Q: What does r2SCAN+rVV10 give for an α-quartz SiO₂(0001) slab with 2.8 HBr adsorbed per nm² of its initially bare, Si–O–Si-bridged face (1.44 nm² cell) (remark: a rebuilt layer, which a real surface needn't reach; from a provisional projection)?
A: The avg. ICOHP(Si–O) before modification (intact back bonds, lifted surface Si bound to 1 added Br) is -9.12 eV and the ICOHP on the modified surface averaged over the intact backbonds to O neighbors of a raised surface Si bearing 1 added Br is -8.75 eV.